Simulation summary

GaP (F-43m) with a substitutional selenium concentration of 1.5×10²¹ cm⁻³ (6.25% of the phosphorus sublattice), periodic charge-neutral doping, pristine r2SCAN lattice constants, SOC not included by r2SCAN meta-GGA (remark: not checked against measurements) => doping-induced shift of the lowest level of the split conduction band edge -0.124 eV, Bloch spectral weight of the lowest-lying level of the split CB edge 81 %, shift of the second-lowest split CBM level upon doping 0.254 eV, spectral weight (split conduction band edge, 2nd-lowest level) 17 %
bare Pnma-NiSi(010) (shortest cell edge along b), surface Si atom (bonded to 4 Ni, and to Cl and Nb of the adsorbate; 0.1 Å above the adsorbate-free surface's top heavy atom; one of 2 alike) beside reacted NbCl5 (split into Cl3Nb (on Ni and Si), Cl (on Si) and Cl (on Ni and Si)), θ = 0.89 nm⁻² by RPBE ΔSCF on r2SCAN+rVV10 geometries (remark: its lab check passed, but had no case like this; the thin slab distorts; the surface is metastable, as it has a lower form; other products may be lower) => BE(Si 2p3/2) relative to the Fermi edge with single-line experimental calibration 100.04 eV, Si 2p3/2 relative binding energy (substrate line set to zero) 0.37 eV
gas-phase insertion TaH3Cp2 + SiH2 → TaH2(SiH3)Cp2 by transition-state theory with Eckart tunneling on ωB97M-V//ωB97X-D3(BJ) (remark: this method missed its lab check on rates; in ωB97M-V at 300 °C it's limited by collisions, so only an upper bound; overstated, as the saddle lies below the reactants; may be far slower at low pressure) => log10 of the ratio of reaction rate to collision rate at 100 °C in the high-pressure limit 0.0, log10 of the ratio of reaction rate to collision rate at 200 °C in the high-pressure limit 0.0, log10 of the ratio of reaction rate to collision rate at 300 °C in the high-pressure limit 0.0, log10 of the ratio of reaction rate to collision rate at 400 °C in the high-pressure limit 0.0
interstitial O atom close to the interface of amorphous HfO2 with single-layer WSe2, 0.2 Å into the monolayer WSe2 from interface 1, bonded to 1 Hf + 1 Se at charge 0, bonded to 3 Hf at charge -2 by HSE06+D3(BJ) (remark: one site in one model; shallow levels aren't counted; the defect moves or rebonds away from this site; its depth differs with its charge) => stable charge state across the band gap of monolayer WSe2 -2 e
pseudomorphic Si0.5Ge0.5 on Si(001), Si atom (bonded to 1 H at 1.71 Å and 4 Si at 2.33 to 2.53 Å; bonded to the added H; 6.3 Å into the Si from the interface) at interstitial H (charge -1; 7.3 Å into the Si from the interface) in a stack by PBEsol ΔSCF on HSE06 geometries (remark: atoms' shifts narrowly missed their lab check; one small model of the interface; the frozen core made Si's shifts 12% too large in test molecules) => Si 2p core-level shift (CLS) referenced to the same atom in the defect-free cell -0.37 eV, initial-state part of the defect-induced Si 2p BE shift (same atom, with vs. without the defect) -0.38 eV, final-state component of the Si 2p CLS vs. the same atom in the defect-free cell 0.01 eV
calcium difluoride (CaF2) (Fm-3m, cubic), H_i–H_i complex, charge 0, D3d symmetry, local vibrational mode: the 3rd highest of 3, mainly a rattling of the whole H2 molecule by r2SCAN meta-GGA => change in harmonic vibrational wavenumber upon substituting deuterium for both hydrogen atoms in the defect -153.1 cm-1, harmonic frequency ratio r = ω(H,H)/ω(D,D) for the doubly deuterated defect 1.329
wurtzite-type ZnO(10-10), clean surface, ligand transfer O* + PF5 → O-PF4* + F*, which hands F to a top Zn atom (originally bonded to 3 O), surface unit cell of 1.34 nm² by rev-vdW-DF2//r2SCAN+rVV10 (remark: not checked against measurements) => E_ads before reaction (negative = bound) -1.59 eV, reaction energy referenced to the separated reactants -1.56 eV
amorphous In2O3, O atom (bonded to 4 In; 3.40 Å from the defect) at interstitial H (charge +1; as a hydroxyl; nearest metals In at 2.5 Å, In at 2.6 Å, In at 2.6 Å, In at 3.0 Å and In at 3.4 Å) by r2SCAN meta-GGA (remark: not checked against measurements; a learned potential made the glass; without the cell's charged background, about 0.2 eV higher per unit of positive charge; with the core hole its sign may differ) => O 1s binding energy shift in the initial-state approximation, relative to the O mean in the pristine film -0.07 eV, initial-state O 1s core-level binding energy shift relative to the same atom in the defect-free structure 0.08 eV
added Ni atom in a-SiOCN (11% H), q = +1, midgap Fermi level, mean over the most stable site in each supercell by DD-PBE0 on r2SCAN geometries (remark: not checked against measurements; the glass is a bond-switching model) => solution energy (atomic Ni reference) -1.84 eV
GaAl3P4 (P-43m), La on Ga's site, an ordered alloy by DD-RSH-CAM (remark: this charge state isn't settled) => d_min(La–P), q = +1 2.72 angstrom, off-center displacement of La (charge state +1) 0.54 angstrom, d_min(La–P), q = 0 2.75 angstrom, off-center displacement of La (charge state 0) 0.10 angstrom
isolated Ta adatom on strained Rh(111) (in-plane ε_xx = ε_yy = −1.5%) by r2SCAN+rVV10 (remark: not checked against measurements; the slab's magnetism may be an artefact) => E_d (hopping, easiest direction) 0.390 eV
antipolar Pbca phase of ZrO2 with Tm substituted on 18.8% of the cation sites and 4.69% of the O sites vacant for charge compensation, no applied stress, one SQS realization with cell contents Zr26Tm6O61 by r2SCAN+rVV10 (remark: a more distorted form of the stress-free antipolar phase is lower) => volume per cation site 34.41 Å^3
Rh(CH2CHCH2)(CO)2_ads + H_ads → Rh(CO)2_ads + CH3CHCH2_ads on mixed Al/Rh-terminated RhAl(110) pre-covered with 7.9 H per nm², 1.01 nm² surface supercell by harmonic transition-state theory on r2SCAN+rVV10//rev-vdW-DF2 (remark: the same calculation in rev-vdW-DF2 missed its lab check on clean surfaces' barriers; the barrier may be too low, as DFT didn't follow the whole path; DFT didn't follow the whole path; may be too fast, as any rise to the separated fragments isn't counted) => log10(k_f/s⁻¹) at 200 °C, per site at unit coverages 3.7, log10(k_f/s⁻¹) at 300 °C, per site at unit coverages 5.3, log10(k_f/s⁻¹) at 400 °C, per site at unit coverages 6.5
the aqueous half-reaction [Sn(C2O4)(OH)3(H2O)]⁻ + 2 H⁺ + 2 e⁻ ⇌ [Sn(C2O4)(OH)]⁻ + 3 H2O, ligand, in any protonation state: oxalate by r2SCAN-D4/SMD//B3LYP-D4 with no outer waters (remark: the same calculation in ωB97M-V/SMD missed its lab check; the method's mean absolute error on like measurements is 0.26 V) => standard reduction potential on the SHE scale 0.20 V
amorphous In-Ga oxide (In:Ga = 1:5), O atom (of a hydroxyl; neighbours Ga at 1.87 Å (which has 4 O), In at 2.19 Å (5 O); H at 0.999 Å; 1.0 Å from the defect) at interstitial H (charge +1; as a hydroxyl; nearest metals Ga at 2.4 Å, In at 2.6 Å, Ga at 2.7 Å, Ga at 2.9 Å and Ga at 3.0 Å) by r2SCAN with half a core hole (remark: such values missed their lab check; a learned potential made the glass) => chemical shift of the O K absorption edge onset vs. the same atom with the defect absent 1.26 eV, shift of the intensity-weighted mean energy of the O K-edge absorption vs. the same atom with the defect absent 1.08 eV
reaction 2 Co(s) + B2H6(g) → 2 CoB(s) + 3 H2(g) by rev-vdW-DF2 (remark: not checked against measurements) => electronic reaction energy ΔE_r -1.73 eV, reaction Gibbs energy at 200 °C with all gaseous species at partial pressures of 1 bar -3.04 eV, reaction Gibbs energy at 300 °C with all gaseous species at partial pressures of 1 bar -3.24 eV, reaction Gibbs energy at 400 °C with all gaseous species at partial pressures of 1 bar -3.45 eV
titanium disilicide (TiSi2) (Fddd, orthorhombic), Ni randomly substituted for Ti, 2.9 defects per 100 lattice sites, i.e. 9% of the Ti sublattice, static lattice, directionally averaged by r2SCAN + Kubo-Greenwood on PBEsol geometries => ρ_res 111 uOhm cm, specific residual resistivity of the defects ρ_0/c 39 μΩ cm per % of sites
amorphous HfO2 film surface carrying 6.7 fluorine atoms per nm², ligand transfer F* + BBr3 → Br* + BFBr2, which hands Br to a top Hf atom (originally bonded to 5 F and 1 O), surface unit cell of 1.19 nm² by r2SCAN+rVV10 (remark: one patch of a glass that a learned potential made; the surface is metastable, as it has a lower form) => new bromine–hafnium bond length in the product 2.51 angstrom
aluminium arsenide (AlAs) (F-43m, cubic), fully relaxed (001)[100] shear deformation by r2SCAN meta-GGA => energy increase ΔE relative to the unsheared crystal at 1.4% shear strain 0.8 meV per atom, energy increase ΔE relative to the unsheared crystal at 3.5% shear strain 5.1 meV per atom, energy increase ΔE relative to the unsheared crystal at 7% shear strain 20.4 meV per atom, energy increase ΔE relative to the unsheared crystal at 10.5% shear strain 45.7 meV per atom, energy increase ΔE relative to the unsheared crystal at 14% shear strain 81.0 meV per atom, energy increase ΔE relative to the unsheared crystal at 17.5% shear strain 126.1 meV per atom
bare Si0.5Ge0.5(100), with buckled dimers (p(2×2)), one impact of a neutral 50 eV Ar atom, incident at 55° from the normal, on a line that passes 0.66 Å from Si 3.0 Å below the top and 1.91 Å from Si 1.8 Å below the top, slab at 0 K, depths below the host's highest atom, negative above it by r2SCAN molecular dynamics (remark: one trajectory, not a mean) => nearest-neighbor distance of the projectile at t = 0.8 fs 3.81 angstrom, nearest-neighbor distance of the projectile at t = 5 fs 3.55 angstrom, nearest-neighbor distance of the projectile at t = 9.2 fs 3.40 angstrom, nearest-neighbor distance of the projectile at t = 13.4 fs 3.02 angstrom, nearest-neighbor distance of the projectile at t = 17.6 fs 2.65 angstrom, nearest-neighbor distance of the projectile at t = 21.8 fs 2.42 angstrom
c-boron nitride, Mg_i defect, charge state +2 by PBEsol (partly with r2SCAN force constants) + T-matrix (remark: not checked against measurements; the defect's scattering is probably a little low; a charged defect's resonance can depend on the cell's size; from a small supercell, whose images affect the defect strongly) => frequency of the lowest phonon-scattering resonance, sharp or broad, determined from scattering phase shifts 9.1 THz
a parallel bilayer of GaSe-type InS on ZrSe2 in AbC BccB stacking, sites lettered from the bottom, anions in capitals, strained to a common lattice by HSE06 on r2SCAN+rVV10 geometries (remark: not checked against measurements) => VBM at Γ relative to the vacuum level above -6.316 eV, proportion of the valence-band-edge state localised in layer 1 from the bottom 100 %, proportion of the valence-band-edge state localised in layer 2 from the bottom 0.00 %, CBM energy at the M point referenced to the top-surface vacuum level -5.012 eV, contribution of layer 1 from the bottom to the conduction band minimum 99 %, contribution of layer 2 from the bottom to the conduction band minimum 1 %
3C-carborundum, Ca_C defect, q = +2, Ca relaxed off-site, no electron–phonon scattering, defect density 1e20 cm⁻³ by PBEsol (partly with r2SCAN force constants) + T-matrix and Boltzmann transport (remark: the same calculation in r2SCAN missed its lab check on dopants that give free carriers; the defect's scattering is probably a little low; may not be converged in the phonon mesh; from a small supercell, whose images affect the defect strongly) => κ_ph at 300 K for a 20 nm phonon-boundary scattering length 25.4 W/(m K), κ_ph at 300 K for a 100 nm phonon-boundary scattering length 48.4 W/(m K), κ_ph at 300 K for a 1000 nm phonon-boundary scattering length 74.1 W/(m K)
ZrSiO4 (I41/amd), N on O's site next to Y on Zr's site, charge 0, spin 1, about Cs symmetry, nucleus: O with 1 Si at 1.60 Å and 2 Zr at 2.14 to 2.28 Å, 2.7 Å from the atom with the most spin, mean of 2 alike by r2SCAN on HSE06 geometries => net spin within the atom's Voronoi cell 0.038 electrons